* tetragonal SrTiO3 (I4/mcm), Ni on Ti's site, charge -2, spin 1, about C4h symmetry, nucleus: Ni with 6 O at 2.04 Å, part of the defect and with the most spin: r²SCAN on HSE06 geometries (remark: transition-metal guests' couplings missed their lab check; much of the isotropic part may be the PAW potential's error; some of the distortion may be the host's own; the orbital term is left out, and may be large) Fermi contact term for ⁶¹Ni 64.3 MHz
* silicon (Si), Sn<sub>Si</sub>-Ni<sub>i</sub> associate, charge +1, spin 1/2, about Cs symmetry, nucleus: Ni with 5 Si at 2.26 to 2.38 Å and 1 Sn at 2.52 Å, part of the defect and with the most spin: r²SCAN on HSE06 geometries (remark: transition-metal guests' couplings missed their lab check; sensitive to the k-mesh; much of the isotropic part may be the PAW potential's error; the orbital term is left out, and may be large) Fermi contact term for ⁶¹Ni 23.4 MHz